formula; space group; theory; result
CoNi2Ir; #8; r2SCAN; "DOS at E_F with SOC 1.07 per eV per atom; cohesive energy including spin-orbit coupling 5.02 eV per atom"
CaCu2Ge; #194; r2SCAN; "G 37.9 GPa; Young's modulus (Y) 95.7 GPa; Poisson's ratio 0.26; density ρ 5.41 g/cm^3; bulk modulus (K) 61.9 GPa; universal anisotropy index A^U 1.7"